Task: estimate the r2SCAN result for monoclinic ordered Mo$_{0.25}$W$_{0.75}$O$_{3}$ (Cm).
Answer: enthalpy of formation -2.25 eV per atom

Task: estimate the r2SCAN result for tetragonal MoSi$_{2}$C$_{3}$ (I$\bar{4}$m2).
Answer: enthalpy of formation 0.16 eV per atom

Task: estimate the r2SCAN result for monoclinic CuY$_{3}$O$_{6}$ (P2/m).
Answer: enthalpy of formation -3.06 eV per atom

Q: What does r2SCAN give for BaMgSeS (Pmm2)?
A: The enthalpy of formation is -1.96 eV per atom.

Q: What does MACE-MPA-0 (machine-learned potential) give for V6C3N (R3)?
A: The enthalpy of formation is -0.67 eV per atom.

Q: What does PBEsol give for monoclinic SnCa$_{4}$As$_{7}$ (Cm)?
A: The enthalpy of formation is -0.73 eV per atom.

Q: What does r2SCAN+rVV10 give for trigonal ordered TiS$_{0.4}$Se$_{1.2}$Te$_{0.4}$ (P3m1)?
A: The enthalpy of formation is -1.27 eV per atom.

Q: What does SCAN give for cubic IrMgNaH$_{6}$ (F$\bar{4}$3m)?
A: The enthalpy of formation is -0.49 eV per atom.

Task: estimate the TM result for monoclinic ordered Bi$_{2}$S$_{2.5}$Te$_{0.5}$ (C2/m).
Answer: enthalpy of formation -0.32 eV per atom

Q: What does PET-MAD-S 1.6 (machine-learned potential) give for monoclinic ZnCdMgTeSe$_{2}$ (C2)?
A: The enthalpy of formation is -0.92 eV per atom.

Q: What does vdW-DF-cx give for Sn4Se3S3 (P2/m)?
A: The enthalpy of formation is -0.48 eV per atom.

Task: estimate the revTPSS result for Rb2CdO2 (I4/mmm) (remark: doubtful: it includes the strain energy of another functional's geometry).
Answer: enthalpy of formation -1.02 eV per atom

Task: estimate the mBEEF result for trigonal Ti$_{4}$CSb$_{2}$N (P$\bar{3}$m1).
Answer: enthalpy of formation -0.94 eV per atom

Task: estimate the PBEsol result for tetragonal Pd$_{4}$NiCoFe$_{2}$P$_{4}$ (I$\bar{4}$2m).
Answer: enthalpy of formation -0.67 eV per atom

Task: estimate the SCAN+rVV10 result for InGa4As3NSb (Cm) (remark: doubtful: it includes the strain energy of another functional's geometry).
Answer: enthalpy of formation -0.22 eV per atom

Task: estimate the BLYP result for orthorhombic MgLi$_{2}$BrCl$_{3}$ (Amm2) (remark: doubtful: it includes the strain energy of another functional's geometry).
Answer: enthalpy of formation -1.86 eV per atom

Task: estimate the r2SCAN result for trigonal Mo$_{3}$Ta$_{4}$Nb$_{2}$ (P$\bar{3}$m1).
Answer: enthalpy of formation -0.09 eV per atom

Task: estimate the MACE-MPA-0 (machine-learned potential) result for La3Y3Zn3AlTl2 (Imm2).
Answer: enthalpy of formation -0.36 eV per atom

Q: What does LAK give for trigonal CdLiKTe$_{2}$ (P3m1) (remark: doubtful: it includes the strain energy of another functional's geometry)?
A: The enthalpy of formation is -0.98 eV per atom.

Q: What does PET-OMAD-S (machine-learned potential) give for orthorhombic Pd$_{4}$NbTi (Pmmm)?
A: The enthalpy of formation is -0.55 eV per atom.

Q: What does HSE06 give for orthorhombic ordered YIn$_{0.5}$Ga$_{0.5}$N$_{2}$ (Amm2)?
A: The enthalpy of formation is -0.76 eV per atom.

Task: estimate the SevenNet-0 (machine-learned potential) result for trigonal HgNaCsF$_{6}$ (P312).
Answer: enthalpy of formation -1.75 eV per atom

Task: estimate the r2SCAN result for tetragonal AgWTaTi (P4mm).
Answer: enthalpy of formation 0.10 eV per atom

Q: What does SevenNet-0 (machine-learned potential) give for tetragonal MgSO$_{4}$ (I$\bar{4}$)?
A: The enthalpy of formation is -1.96 eV per atom.
Experimentally, MgSO4 (orthorhombic) has a formation enthalpy of -1284.9 kJ/mol (298 K).